DFT results

compound & system & functional & remark & change in adsorption energy relative to the clean surface (positive = weaker binding) [eV] \\
\hline
C2H5 on Ru(0001) with 3.1 Me-amd nm⁻² preadsorbed & 1.59 nm² cell, Me-amd: N,N'-dimethylacetamidinate & RPBE//rev-vdW-DF2 & the same calculation in rev-vdW-DF2 missed its lab check on clean surfaces; the clean surface's cell may differ in width & 1.27 \\
Mo(N(CH3)2)4 adsorbed on Mo(321) precovered with 5.4 CH3 per nm² & 1.67 nm² cell & optB88-vdW//rev-vdW-DF2 & the same calculation in rev-vdW-DF2 missed its lab check on clean surfaces; the layer rearranges into a higher form than its reference, and a lower one may exist; an adsorbed state may be short-lived; the search may have missed a lower arrangement of the layer & 2.03 \\
SiH2Cl2 adsorbate on Si-terminated CoSi2(111) bearing 5.4 Co atoms nm⁻² & slab cell with a surface area of 1.12 nm² & optB88-vdW//rev-vdW-DF2 & the same calculation in rev-vdW-DF2 missed its lab check on clean surfaces; an adsorbed state may be short-lived; it may split as it lands; it binds differently on the clean surface & -1.83 \\
SiH4 on Si-terminated tetragonal WSi2(112) in the presence of preadsorbed oxygen (14.5 × 10¹⁴ atoms/cm²) & slab cell with a surface area of 1.24 nm² & optB88-vdW//rev-vdW-DF2 & the same calculation in rev-vdW-DF2 missed its lab check on clean surfaces; the surface itself rearranges; the layer has a lower arrangement that the search missed; may include a further rebuilding of the surface; it binds differently on the clean surface & -0.15 \\